| Formula | Case | Functional | Remark | Result |
|---|---|---|---|---|
| Ta_2 cluster on the bare buckled-dimer Si(100) surface in its p(2×2) cell | lowest-energy structure found, unreacted with the surface | r2SCAN+rVV10 | this method missed its lab check; may include a change of the surface itself; rests on an intact structure that is metastable against reacting with the surface | island binding energy per atom with respect to well-separated adatoms (> 0 if bound) -0.20 eV; energy to remove one atom from the cluster as an isolated adatom -0.40 eV; ΔE per atom relative to bulk metal 1.64 eV; cluster binding energy per atom with respect to atoms in vacuum (> 0 if bound) 6.66 eV |
| Mg_5 on clean distorted-cubic TaN(100) | lowest-energy structure found, unreacted with the surface | GGA-PBEsol | the same calculation in r2SCAN+rVV10 missed its lab check; a larger cell may hold a lower, longer shape; a soft, vacancy-free slab, unlike the real crystal | island binding energy per atom with respect to well-separated adatoms (> 0 if bound) 0.44 eV; energy to remove one atom from the cluster as an isolated adatom 0.58 eV; ΔE per atom relative to bulk metal 0.04 eV; cluster binding energy per atom with respect to atoms in vacuum (> 0 if bound) 1.68 eV; energy required to break up into separate 3- and 2-atom clusters on the surface 0.47 eV |